CuAlSi2TeSe5 (space group P2)
functional: r2SCAN+rVV10
magnetic moment per atom: 0.00 Bohr magnetons per atom

Ir6ZnGa4Al (space group P4mm)
functional: r2SCAN
enthalpy of formation: -0.54 eV/atom

NaHf12Ru10Bi4 (space group P4/mmm)
functional: r2SCAN
enthalpy of formation: -0.68 eV/atom

Fe5Sb4 (space group I4/m)
functional: r2SCAN
enthalpy of formation: 0.09 eV/atom